Simulation summary

Ba₄KSb₃O (space group #140), (010) biaxial strain, ε = -0.75% / r2SCAN / (010) out-of-plane strain 0.532 %
Hf2NiCu (space group Amm2), +1.6% biaxial strain in the (010) plane / PBEsol (remark: doubtful) / (010) out-of-plane strain -2.094 %
Co₄NbTi (space group #51), (010) biaxial strain, ε = +1.6% / PBEsol / (010) out-of-plane strain -1.117 %
NbScBa₂O₆ (space group #25), (010) biaxial strain, ε = +1.2% / PBEsol / (010) out-of-plane strain -0.767 %
LiGaAsCl (space group I212121), +1% biaxial strain in the (010) plane / PBE / (010) out-of-plane strain -0.815 %
InAuO₃ (space group #15), (010) biaxial strain, ε = -2% / PBE / (010) out-of-plane strain 0.890 %
Ni₂CoCu₃P₃ (space group #38), (010) biaxial strain, ε = -0.5% / PBE (remark: doubtful) / (010) out-of-plane strain 0.593 %
CoNiGeSi (space group P21), -1.5% biaxial strain in the (010) plane / PBEsol / (010) out-of-plane strain 1.634 %
GeSi2O6 (space group C2), +0.5% biaxial strain in the (010) plane / PBE / (010) out-of-plane strain -0.154 %
GaAl₇CaBa (space group #3), (010) biaxial strain, ε = +2% / PBE / (010) out-of-plane strain -1.662 %
HAlO₂ (space group #36), (010) biaxial strain, ε = +1.6% / PBE+D3(BJ) / (010) out-of-plane strain -1.026 %